Simulation summary

According to r²SCAN+rVV10, orthorhombic PbGdCuSe3 (Cmcm) has an electrons per atom (filled shells, Pb 6s) of 2.0, a band centre from the valence band top (filled shells, Pb 6s) of -7.67 eV, an electrons per atom (filled shells, Pb 6p) of 1.5, an electrons per atom (filled shells, Gd 5d) of 2.0, an electrons per atom (filled shells, Gd 4f) of 7.1 and a band centre from the valence band top (filled shells, Gd 4f) of -4.90 eV.
At the r²SCAN+rVV10 level, trigonal TiV2Se4S2 (P3m1) shows an electrons per atom (filled shells, Ti 3d) of 2.6, an electrons per atom (filled shells, V 3d) of 3.8, a band centre from the Fermi level (filled shells, V 3d) of -2.12 eV, an electrons per atom (filled shells, Se 4p) of 4.4, a band centre from the Fermi level (filled shells, Se 4p) of -2.95 eV and an electrons per atom (filled shells, S 3p) of 4.5.
According to r2SCAN, orthorhombic DyMoC2 (Pnma) has an electrons per atom (filled shells, Dy 5d) of 2.1, an electrons per atom (filled shells, Mo 4d) of 4.8, an electrons per atom (filled shells, C 2p) of 3.1 and a band centre from the Fermi level (filled shells, C 2p) of -3.39 eV.
At the r²SCAN+rVV10 level, triclinic La6TcBr10 (P-1) shows an electrons per atom (filled shells, Br 4p) of 5.3 and a band centre from the valence band top (filled shells, Br 4p) of -4.60 eV.
At the r2SCAN level, RbLiHg2F8 (P-1) shows an electrons per atom (filled shells, Rb 4p) of 6.0, a band centre from the valence band top (filled shells, Rb 4p) of -7.76 eV, an electrons per atom (filled shells, Hg 5d) of 9.5, a band centre from the valence band top (filled shells, Hg 5d) of -5.12 eV, an electrons per atom (filled shells, F 2p) of 5.6 and a band centre from the valence band top (filled shells, F 2p) of -2.33 eV.
According to r2SCAN, RuAsP (Pmn21) has an electrons per atom (filled shells, Ru 4d) of 7.3, a band centre from the valence band top (filled shells, Ru 4d) of -2.50 eV, an electrons per atom (filled shells, As 4s) of 1.6, a band centre from the valence band top (filled shells, As 4s) of -10.86 eV, an electrons per atom (filled shells, As 4p) of 3.3 and a band centre from the valence band top (filled shells, As 4p) of -3.46 eV.
According to r2SCAN, monoclinic RaCr5Se8 (C2/m) has an electrons per atom (filled shells, Cr 3d) of 4.7, a band centre from the Fermi level (filled shells, Cr 3d) of -2.80 eV, an electrons per atom (filled shells, Se 4p) of 4.7 and a band centre from the Fermi level (filled shells, Se 4p) of -3.66 eV.
According to r2SCAN, tetragonal ScPt2In7 (I4/mmm) has an electrons per atom (filled shells, Sc 3d) of 2.0, a band centre from the Fermi level (filled shells, Sc 3d) of -1.77 eV, an electrons per atom (filled shells, Pt 5d) of 9.0, a band centre from the Fermi level (filled shells, Pt 5d) of -3.66 eV, an electrons per atom (filled shells, In 5s) of 1.1 and a band centre from the Fermi level (filled shells, In 5s) of -5.95 eV.
At the r2SCAN level, MgHf2Ti (P4/mmm) shows an electrons per atom (filled shells, Hf 5d) of 3.3, a band centre from the Fermi level (filled shells, Hf 5d) of -1.40 eV, an electrons per atom (filled shells, Ti 3d) of 2.8 and a band centre from the Fermi level (filled shells, Ti 3d) of -1.32 eV.
At the r²SCAN+rVV10 level, rhombohedral NiMnTeS (R3m) shows an electrons per atom (filled shells, Te 5p) of 4.3, a band centre from the Fermi level (filled shells, Te 5p) of -3.29 eV, an electrons per atom (filled shells, S 3p) of 4.8 and a band centre from the Fermi level (filled shells, S 3p) of -3.74 eV.
According to r²SCAN+U, rhombohedral MnGe(SO4)3 (R3c) has an electrons per atom (filled shells, S 3p) of 1.2, a band centre from the valence band top (filled shells, S 3p) of -7.22 eV, an electrons per atom (filled shells, O 2p) of 4.8 and a band centre from the valence band top (filled shells, O 2p) of -3.95 eV.
At the r2SCAN level, rhombohedral Ga12Al6Ge (R-3) shows an electrons per atom (filled shells, Ga 4s) of 1.1, a band centre from the Fermi level (filled shells, Ga 4s) of -5.89 eV, an electrons per atom (filled shells, Ga 4p) of 1.9, a band centre from the Fermi level (filled shells, Ga 4p) of -4.03 eV, an electrons per atom (filled shells, Al 3p) of 1.9 and a band centre from the Fermi level (filled shells, Al 3p) of -4.37 eV.